rSCAN run on GaAl₅N₆, (101̄0) surface slab, ~9 Å slab cut parallel to the {11-20} planes of the hexagonal parent structure finished: electron affinity = 2.8 eV
PBE+D3(BJ) run on GaAlN2 in Cm, neutral N vacancy (site 5 of 6), 36-atom cell finished: total spin magnetic moment of the cell = 0.963 μ_B, maximum local spin moment = 0.218 μ_B
revPBE run on CuPt-ordered Ga2PAs in R3m, (11-20) surface, 4.0 Å film finished: E_surf = 0.4 J m-2
DFT (r2SCAN) run on β-MoGe2 in I4/mmm, (101) surface, 12.4 Å film (remark: doubtful: it includes the strain energy of another functional's geometry) finished: E_surf = 1.7 J m-2